First-principles data

the RPA on the spins' coupling (on r²SCAN+U's orbitals) gives MnC4N4H20Te2 (P-1) (remark: too small to rank the orders) a RPA ferromagnetic stabilization energy of -1 meV per magnetic atom.